DFT results

Compound	Space group	Case	Functional	Remark	Result
wurtzite OZn	-	Zn-site Pd, charge +2, spin 1, about C3v symmetry, nucleus: Zn with 4 O at 1.92 to 2.06 Å, 3.02 Å from the atom with the most spin, mean of 3 alike	PBEsol on HSE06 geometries	-	⁶⁷Zn quadrupolar coupling constant C$_{Q}$ 28.2 MHz; N↑ − N↓ in the atom's Voronoi cell 0.002 electrons
alpha-Ge	-	Zn interstitial, at the measured lattice, charge +1, spin 1/2, about Td symmetry, nucleus: Zn with 10 Ge at 2.56 to 2.88 Å, part of the defect and with the most spin	HSE06	probably depends on the cell's size	⁶⁷Zn quadrupolar coupling constant C$_{Q}$ 0.00 MHz; N↑ − N↓ in the atom's Voronoi cell 0.245 electrons; net s-electron spin within the atom's projector augmented-wave sphere 0.186 electrons; PAW-sphere p spin population of the atom 0.009 electrons; N$_{d}$↑ − N$_{d}$↓ in the atom's PAW sphere -0.004 electrons
wurtzite AlN	P6$_{3}$mc	Al-site Zn complexed with Al-site Zn, charge 0, spin 1, about Cs symmetry, nucleus: Zn with 4 N at 1.97 to 2.20 Å, part of the defect, 2.2 Å from the atom with the most spin	r2SCAN on HSE06 geometries	sensitive to the k-mesh	⁶⁷Zn quadrupolar coupling constant C$_{Q}$ 50.5 MHz; N↑ − N↓ in the atom's Voronoi cell 0.058 electrons
β-Ga2O3	C2/m	Al on Ga's site next to Zn on Ga's site, charge 0, spin 1/2, on the Ga site with 4 O at a mean 1.84 Å and the Ga site with 6 O at a mean 2.00 Å, about C1 symmetry, nucleus: Zn with 4 O at 1.89 to 2.03 Å, part of the defect, 2.03 Å from the atom with the most spin	PBEsol on HSE06 geometries	-	⁶⁷Zn quadrupolar coupling constant C$_{Q}$ 22.1 MHz; N↑ − N↓ in the atom's Voronoi cell 0.018 electrons